{"compound": "In3GaSb4Se4Te8", "space_group": "Pm", "method": "rev-vdW-DF2", "remark": "doubtful: the cell and its end members may not have kept one structure", "energy of mixing from InSbSeTe2 and GaSbSeTe2 in the R3m structure [meV/atom]": 7.119}